First-principles data

With Stillinger-Weber (force field), we obtain for monoclinic Cd₂Zn₄S₃Te₂Se (space group Cm) an arithmetic mean of the Voigt and Reuss shear moduli of 31.93 GPa, a Young's modulus E in the Hill approximation of 83.49 GPa, a highest Gamma-point phonon wavenumber of the calculated cell of 427.9 1/cm, a mixing enthalpy with respect to Cm Cd₂Zn₄S₃Te₃ and Cm Cd₂Zn₄S₃Se₃ of 25.14 meV/atom, a Poisson's ratio (Hill) of 0.307 and a speed of sound (longitudinal, polycrystalline) of 4.724 km s⁻¹.
Calculations on a substitutional Zn impurity at the Ni site (Zn_Ni) (next to 8 Fe and 4 Pt) in tetragonal Fe₄CoPtNi₂ (space group P4/mmm) (1 out of 8) with DFT-PBEsol yield a near-Fermi-level density of states (DOS, window half-width ≈ 0.4 eV) of 0.904 states/eV per atom, a spin polarization ratio near the Fermi energy of -25.43 %, a total magnetic moment per cell of 52.47 μB and a maximum site-projected spin moment of 2.599 μB.